Simulation summary

compound; case; functional; remark; harmonic wavenumber of the guest with the sheet held still (highest mode) [cm-1]; harmonic wavenumber of the guest with the sheet held still (2nd highest mode) [cm-1]; harmonic wavenumber of the guest with the sheet held still (3rd highest mode) [cm-1]
one B atom on free-standing monolayer h-BN with a four-atom hole (one B and its three neighbours); atom at the site where it lands; r²SCAN+rVV10; -; 935; 564; 338
one N atom on free-standing monolayer 1H-WS2 with one S vacancy in the upper face; at the transition state for passing through; r²SCAN+rVV10; a lower path may be missing; 812; 401; 101